Calculated properties

According to r2SCAN, Be at the In position (Be_In) in indium aluminum phosphide (InAlP2) [P-4m2, #115] has a distance from the Be atom to its nearest neighbour, P (charge -1) of 2.25 Å and a displacement of the Be atom from the lattice site (charge -1) of 0.01 Å.